| formula | space group | system | theory | remark | result |
|---|---|---|---|---|---|
| SrRh₆Sn₃As | P-6m2 | +2.25% shear strain between [11-20] and [1-100] | r2SCAN | - | D(E) averaged from about 0.4 eV below to about 0.4 eV above EF 0.425 states/eV per atom; total energy per atom referenced to zero strain 1.712 meV per atom; tangential stress 1.381 GPa |
| KLiCrO₄ | I-4 | +2% biaxial strain in the (001) plane, other dimensions held | PBEsol | doubtful | reciprocal of the direction-averaged inverse hole effective mass 6.052 m0 |